DFT results

crystal & symmetry & case & method & remark & result \\
\hline
Y8Al7SbO24 & P-1 & - & r²SCAN0 & - & net magnetic moment μ 0.00 μB per atom \\
tetragonal OPb₂Zr₆ & #128 & - & r2SCAN & - & E_f -0.77 eV atom⁻¹ \\
monoclinic Ag₁₆Ca₇Se₁₆Zn & #5 & - & r²SCANh & - & E_f -0.94 eV atom⁻¹ \\
4H-SiC & P63mc & P on Si's site & derived from HSE06, and from a hydrogen-like model (on r²SCAN's band mass), and from the study of a defect (r²SCAN, against HSE06's band edges) & - & formation energy of the donor in its ionized state for EF at the bottom of the conduction band 1.76 eV \\
orthorhombic Ga₂O₅Sr₂ & #61 & - & HSE06 (on a learned potential's structures, which DFT didn't relax again where its forces were small, with any size correction from that potential's own relaxations, and in HSE06's lattice) & - & HSE06-calculated migration energy Em of Cu_i along the easiest route 1.885 eV \\
orthorhombic Ag₇Ba₈F₈SnTe₈ (012) & #22 & - & r²SCAN+rVV10 & - & specific surface energy 0.54 J/m2 \\
monoclinic Lu₅Pd₄Si₆ & #12 & - & r2SCAN & - & net magnetic moment μ 0.00 μB per atom \\
hexagonal Fe₃Ge₂In & #191 & - & r2SCAN & - & G-modulus 67 GPa; tensile modulus 170 GPa \\
tetragonal O₄VZn₂ (102) & #91 & - & r2SCAN & may be polar & specific surface energy 1.10 J/m2 \\
orthorhombic B₂CoNb (210) & #62 & - & r2SCAN & - & specific surface energy 2.71 J/m2 \\
tetragonal La₂Pd₉Ti (001) & #123 & - & r2SCAN & - & r2SCAN-calculated adsorption energy E_ads for OH -1.39 eV \\
perovskite CeO₃V (121) & #62 & - & r2SCAN & - & molecular H₂ adsorption energy (DFT, r2SCAN) -0.21 eV \\